formula; space group; theory; remark; E_mix (ref. CaPb₂SnTe₄ and CaPb₂SnS₄, both P2/m) [meV per atom]
CaPb2SnTe2S2; P2/m; MACE-MPA-0 (machine-learned potential); doubtful: the cell and its end members may not have kept one structure; 71.01